compound; case; functional; remark; calculated mean energy of the minority-spin Te p level in the gap (above the valence band edge) [eV]; calculated bottom of the minority-spin Te p level in the gap (above the valence band edge) [eV]; calculated top of the minority-spin Te p level in the gap (above the valence band edge) [eV]; filling of the minority-spin Te p level in the gap [%]; share on Te of the minority-spin Te p level in the gap [%]
AlN (P63mc) with Te on 2.78% of the N sites (1.3×10²¹ cm⁻³); periodic array of neutral dopants, at the undoped r2SCAN lattice, site symmetry m, no spin-orbit coupling; HSE06 on r2SCAN geometries; "not checked against measurements; the valence band edge is ill-defined"; 0.64; 0.22; 1.12; 100; 43